Computed values

- isolated slab with 8 metal-atom layers built from bulk P21/c ZrO2 in the (011) orientation, bare 1×2 slab: r2SCAN+rVV10 (remark: not checked against measurements) cation Bader charge averaged over cation layer 1 on both sides (layer 1 = outermost) 2.60 e, cation Bader charge averaged over cation layer 2 on both sides (layer 1 = outermost) 2.66 e, cation Bader charge averaged over cation layer 3 on both sides (layer 1 = outermost) 2.67 e, cation Bader charge averaged over cation layer 4 on both sides (layer 1 = outermost) 2.67 e
- vacuum-separated Hf0.5Zr0.5O2 (110) slab containing 8 cation planes and constructed from the non-centrosymmetric orthorhombic structure (space group Pca2_1), P ∥ c, alternating Hf/Zr planes, 4 H2O(ads)/37 Å² on each face: r2SCAN+rVV10 (remark: not checked against measurements) cation Bader charge averaged over cation layer 1 on both sides (layer 1 = outermost) 2.69 e, cation Bader charge averaged over cation layer 2 on both sides (layer 1 = outermost) 2.67 e, cation Bader charge averaged over cation layer 3 on both sides (layer 1 = outermost) 2.68 e, cation Bader charge averaged over cation layer 4 on both sides (layer 1 = outermost) 2.67 e
- a free-standing (001) film of 8 cation layers cut from monoclinic (P21/c) HfO2, with 2 × (O replaced by 2 F) on each face per 26 Å² cell: r2SCAN+rVV10 (remark: not checked against measurements) cation Bader charge averaged over cation layer 1 on both sides (layer 1 = outermost) 2.74 e, cation Bader charge averaged over cation layer 2 on both sides (layer 1 = outermost) 2.65 e, cation Bader charge averaged over cation layer 3 on both sides (layer 1 = outermost) 2.65 e, cation Bader charge averaged over cation layer 4 on both sides (layer 1 = outermost) 2.65 e